Computed values

Compound, Space group, Case, Method, Result, expt.
double perovskite Sr2MnMoO6, #14, -, r2SCAN+U+rVV10, crystal density 5.52 g cm⁻³; E_hull (compound itself excluded from the hull) -17 meV/atom, "Sr2MnMoO6 ((NH4)3FeF6 type, Fm-3m): density = 5.516 g/cm³ (X-ray density)"
Heusler ErCu2In, -, -, DFT (PBE), crystal density 9.43 g cm⁻³; E_hull (compound itself excluded from the hull) 26 meV/atom; DOS(E_F) 0.36 per eV per atom, -
monoclinic K3InF6, #14, -, HSE06 hybrid DFT, calculated smallest direct gap 7.84 eV, -
monoclinic BaPt4Se6, #12, -, HSE06 hybrid DFT, calculated energy gap 1.26 eV, -
Heusler Ru2FeSi, -, -, r2SCAN+rVV10, net magnetic moment μ 1.02 μ_B/atom, -
tetragonal Ni8As, #139, no spin, DFT (PBE), shear modulus G 62 GPa; modulus of elasticity 168 GPa, -
rhombohedral LiCr5Se8, #160, -, r2SCAN meta-GGA, crystal density 5.05 g cm⁻³; E_hull (compound itself excluded from the hull) 97 meV/atom; atomisation energy per atom 3.62 eV per atom; DOS(E_F) 0.29 per eV per atom, -
spinel sodium molybdate, -, -, HSE06 hybrid DFT, net magnetic moment μ 0.00 μ_B/atom, -